Au_3 on single-layer MoTe2, lowest-energy 3D or upright configuration | r²SCAN+rVV10 | smallest Au-Au separation within the cluster: 2.54 Å | shortest distance to a surface Te atom: 2.58 Å | overall charge state of the cluster from Bader charge analysis: -0.39 e | net spin magnetisation of the cluster by Hirshfeld partitioning: 0.5 μ_B | cluster–support adhesion energy, E_adh (gas-phase cluster fixed in the adsorbed geometry as reference, positive for binding): 2.71 eV